{"formula": "BaSrCuS3", "sg": "Cmcm", "xc": "r2SCAN+rVV10", "remark": "has imaginary modes", "largest imaginary phonon frequency [cm⁻¹]": -39, "frequency of the highest phonon mode [cm⁻¹]": 279}
{"formula": "Ni2F5", "sg": "#12", "xc": "r2SCAN+U", "remark": "has imaginary modes", "largest imaginary phonon frequency [cm⁻¹]": -355}
{"formula": "VNbF6", "sg": "#225", "xc": "r2SCAN+U", "remark": "has imaginary modes", "largest imaginary phonon frequency [cm⁻¹]": -40, "frequency of the highest phonon mode [cm⁻¹]": 659, "frequency of the highest longitudinal optical (LO) mode at the Γ point [cm⁻¹]": 659}
{"formula": "cubic perovskite TiPbO3", "xc": "r²SCAN", "remark": "has imaginary modes", "largest imaginary phonon frequency [cm⁻¹]": -171, "frequency of the highest phonon mode [cm⁻¹]": 806, "frequency of the highest longitudinal optical (LO) mode at the Γ point [cm⁻¹]": 672}
{"formula": "SiSe2", "sg": "#140", "xc": "r2SCAN+rVV10", "remark": "has imaginary modes", "largest imaginary phonon frequency [cm⁻¹]": -10, "frequency of the highest phonon mode [cm⁻¹]": 522}
{"formula": "L10 IrV", "xc": "r²SCAN", "remark": "has imaginary modes", "largest imaginary phonon frequency [cm⁻¹]": -72, "frequency of the highest phonon mode [cm⁻¹]": 317}
{"formula": "AgSnF5", "sg": "C2/c", "xc": "r²SCAN", "remark": "has imaginary modes", "largest imaginary phonon frequency [cm⁻¹]": -28, "frequency of the highest phonon mode [cm⁻¹]": 652, "frequency of the highest longitudinal optical (LO) mode at the Γ point [cm⁻¹]": 652}
{"formula": "Ga3TlCl8", "sg": "#12", "xc": "r2SCAN+rVV10", "remark": "has imaginary modes", "largest imaginary phonon frequency [cm⁻¹]": -37, "frequency of the highest phonon mode [cm⁻¹]": 394}
{"formula": "MgCa2TeO6", "sg": "#12", "xc": "r²SCAN", "remark": "has imaginary modes", "largest imaginary phonon frequency [cm⁻¹]": -123, "frequency of the highest phonon mode [cm⁻¹]": 794, "frequency of the highest longitudinal optical (LO) mode at the Γ point [cm⁻¹]": 794}
{"formula": "Sb8S9", "sg": "#166", "xc": "r2SCAN+rVV10", "remark": "has imaginary modes", "largest imaginary phonon frequency [cm⁻¹]": -73}
{"formula": "K3Nb3Si2O13", "sg": "P-62c", "xc": "r²SCAN", "remark": "has imaginary modes", "largest imaginary phonon frequency [cm⁻¹]": -207, "frequency of the highest phonon mode [cm⁻¹]": 1152, "frequency of the highest longitudinal optical (LO) mode at the Γ point [cm⁻¹]": 1152}
{"formula": "tetragonal K2SnCl6", "sg": "P4/mnc", "xc": "r2SCAN+rVV10", "remark": "has imaginary modes", "largest imaginary phonon frequency [cm⁻¹]": -22, "frequency of the highest phonon mode [cm⁻¹]": 339, "frequency of the highest longitudinal optical (LO) mode at the Γ point [cm⁻¹]": 338}